Calculated properties

With HISS, we obtain for Ta6MoW4Ir (space group Imm2, orthorhombic) an atomic volume of 16.5 Å^3/atom.

Calculations on La2C2P4ClF (space group Pm, monoclinic) with N12 yield an E_f of -0.78 eV atom⁻¹.

With rVV10, we obtain for TiPt2S2Se4 (space group P3m1, trigonal) (at 0.5 GPa) a calculated energy band gap of 0.00 eV.

With HISS, we obtain for Ta8Co2AlGa (space group P422) an atomic volume of 16.1 Å^3/atom.